DFT results

## Br-doped In2O3 (Ia-3, 9.5×10²⁰ cm⁻³, 2.08% of O sites substituted), periodic neutral impurities, r2SCAN lattice of the undoped host, spin-orbit coupling neglected
r2SCAN results
remark: not checked against measurements
shift on doping of the lowest level into which the valence band edge splits: -0.114 eV
spectral weight of the lowest level into which the valence band edge splits: 9 %
shift on doping of the second-lowest level into which the valence band edge splits: -0.021 eV
spectral weight of the second-lowest level into which the valence band edge splits: 74 %
shift on doping of the third-lowest level into which the valence band edge splits: 0.072 eV
spectral weight of the third-lowest level into which the valence band edge splits: 9 %

## bulk AlAs (F-43m) in which Si substitutes for 6.25% of the As (N_Si = 1.4×10²¹ cm⁻³), periodic neutral impurities, r2SCAN lattice of the undoped host, spin-orbit coupling neglected
LAK on r²SCAN geometries results
remark: not checked against measurements
shift on doping of the lowest level into which the valence band edge splits: -0.506 eV
spectral weight of the lowest level into which the valence band edge splits: 14 %
shift on doping of the second-lowest level into which the valence band edge splits: 0.254 eV
spectral weight of the second-lowest level into which the valence band edge splits: 85 %

## 4H-SiC (P63mc) with Se on 6.25% of the C sites (3.0×10²¹ cm⁻³), periodic array of neutral dopants, site beside 4 Si (hexagonal), at the undoped r2SCAN lattice, site symmetry 3m, no spin-orbit coupling
LAK on r²SCAN geometries results
remark: not checked against measurements; the structure may be peculiar to so small a cell; another form is close in energy, and other methods may prefer it
shift on doping of the lowest level into which the valence band edge splits: -0.474 eV
spectral weight of the lowest level into which the valence band edge splits: 28 %
shift on doping of the second-lowest level into which the valence band edge splits: 0.211 eV
spectral weight of the second-lowest level into which the valence band edge splits: 67 %

## InAlP2 (P-4m2) with C on 12.5% of the Al sites (1.4×10²¹ cm⁻³), ordered alloy, periodic array of neutral dopants, at the undoped r2SCAN lattice, site symmetry m, no spin-orbit coupling
TASK on r²SCAN geometries results
remark: not checked against measurements; another form is close in energy, and other methods may prefer it; the valence band edge is ill-defined
shift on doping of the lowest level into which the valence band edge splits (majority spin): 0.035 eV
spectral weight of the lowest level into which the valence band edge splits (majority spin): 45 %
shift on doping of the second-lowest level into which the valence band edge splits (majority spin): 0.208 eV
spectral weight of the second-lowest level into which the valence band edge splits (majority spin): 14 %
shift on doping of the third-lowest level into which the valence band edge splits (majority spin): 0.680 eV
spectral weight of the third-lowest level into which the valence band edge splits (majority spin): 20 %

## bulk InN (P63mc) in which carbon occupies 6.25% of the indium positions (impurity density 2.0×10²¹ cm⁻³), neutral dopant array, unrelaxed cell (undoped r2SCAN lattice), site symmetry m, SOC off
r2SCAN results
remark: not checked against measurements; the host is distorted throughout the cell
shift on doping of the lowest level into which the valence band edge splits: -0.117 eV
spectral weight of the lowest level into which the valence band edge splits: 11 %
shift on doping of the second-lowest level into which the valence band edge splits: 0.027 eV
spectral weight of the second-lowest level into which the valence band edge splits: 41 %

## F-43m 3C-SiC with 1.56% Cd occupancy of the Si site (7.6×10²⁰ cm⁻³), periodic neutral impurities, r2SCAN lattice of the undoped host, spin-orbit coupling neglected
r2SCAN results
remark: not checked against measurements; the valence band edge is ill-defined
shift on doping of the lowest level into which the valence band edge splits (majority spin): -0.158 eV
spectral weight of the lowest level into which the valence band edge splits (majority spin): 61 %
shift on doping of the second-lowest level into which the valence band edge splits (majority spin): 0.254 eV
spectral weight of the second-lowest level into which the valence band edge splits (majority spin): 36 %